According to r2SCAN+rVV10, tetragonal EuMg8Hg23Te32 (space group P-42m, tetragonal) has a formation energy of -0.40 eV per atom. According to r²SCAN, Zr8C5O4 (space group C2/m) has a formation energy of -1.94 eV per atom.